Computed values

Within PBEsol, antiperovskite Sc<sub>3</sub>AlC (Pm-3m) (remark: doubtful) is found to have a density of states within about 0.2 eV of the Fermi level of 0.217 states/eV per atom.

AuCu3-type YPt<sub>3</sub> was studied in r2SCAN, where its mean Fermi velocity equals 4.285 10⁵ m/s, its shear modulus (Hill average) equals 78.24 GPa, its Young's modulus (Hill average) equals 205.8 GPa, its elastic constant C11 equals 264.0 GPa, its elastic constant C12 equals 146.3 GPa and its elastic constant C44 equals 94.71 GPa.

TaZrC2 (P-6m2) was studied in WC, where its density of states within about 0.2 eV of the Fermi level equals 0.703 states/eV per atom and its mean Fermi velocity equals 3.167 10⁵ m/s.

Hf2VCN2 (P3m1) was studied in PBE, where its density of states within about 0.2 eV of the Fermi level equals 0.377 states/eV per atom.